First-principles data

Task: estimate the vdW-DF3-opt1 result for HfZrSe10 in Amm2.
Answer: volume 25.7 Å³/atom

Task: estimate the HSE06 hybrid DFT result for SrMgAg in #62 (remark: doubtful: it includes the strain energy of another functional's geometry).
Answer: energy of formation -0.23 eV/atom

Task: estimate the DFT (PBEsol) result for substitutional tellurium on the selenium site (TeSe) in a sheet of HfSe2 (1 in every 32 substituted).
Answer: electron affinity 5.03 eV

Q: What does r2SCAN+rVV10 give for YAl2InN4 in #10 (remark: doubtful)?
A: The mean electron mass is 0.32 m_e.

Q: What does HSE12 give for a (1 0 0) slab of Nb6WRh in #139 (11.4 Å thick layer)?
A: The work function is 4.43 eV.

Q: What does mBEEF give for a neutral copper vacancy defect (VCu) in Ra2CuPoO6 in #225 (40-atom supercell)?
A: The density of states within about 0.4 eV of the Fermi level is 0.423 states/eV per atom.

Q: What does HSE06 hybrid DFT give for the (110) surface of B2 VRu in Pm-3m (8.4 Å film)?
A: The theoretical band gap is 0.00 eV.
Experiment gives bulk VRu (CsCl type, Pm-3m) a band gap of 0 eV (a metal, no gap).

Q: What does r2SCAN meta-GGA give for FePt2Ni in #99?
A: The density of states within about 0.4 eV of the Fermi level is 0.822 states/eV per atom, the spin polarisation near the Fermi level is -49.54 % and the largest spin moment on one atom is 3.275 μB.

Task: estimate the HSE06 hybrid DFT result for GaAl2As3 in #31.
Answer: volume 22.9 Å³/atom

Task: estimate the DFT (PBEsol) result for Hf2Pt2AlSb in #122.
Answer: elastic constant C33 224.9 GPa, elastic constant C44 78.05 GPa, Poisson's ratio (Hill average) 0.305, longitudinal speed of sound in a polycrystal 4.447 km/s, transverse speed of sound in a polycrystal 2.357 km/s and elastic Debye temperature 288.0 K

Q: What does revTPSS give for a neutral tin vacancy defect (VSn) in CaIrSn in #157 (27-atom cell, chemical potentials of the pure elements) (remark: doubtful: it includes the strain energy of another functional's geometry)?
A: The defect formation energy is 2.98 eV.

Q: What does MS1 give for a (0 1 0) slab of B3PAsSb in #8 (5.1 Å thick layer) (remark: doubtful: it includes the strain energy of another functional's geometry)?
A: The surface energy is 1.49 J/m2.

Q: What does HSEsol give for InSbS in #12?
A: The theoretical band gap is 1.28 eV.

Q: What does r2SCAN+rVV10 give for substitutional antimony on the tungsten site (SbW) in Ba3W2O9 in #167 (1 in every 4 substituted)?
A: The net spin moment of the cell is 1 μB and the largest spin moment on one atom is 0.154 μB.

Task: estimate the r2SCAN meta-GGA result for substitutional lead on the silver site (PbAg) in Ag2HgSnSe2Te2 in #5 (1 in every 8 substituted).
Answer: lattice constant a 14.15 Å, lattice constant b 6.361 Å, lattice constant c 6.223 Å, mean distance from the doped site to its 4 nearest neighbours 3.033 Å and change in volume per atom 2.356 %

Q: What does DFT (PBEsol) give for Ag2InAsSe4 in #39?
A: The energy of formation is -0.15 eV/atom.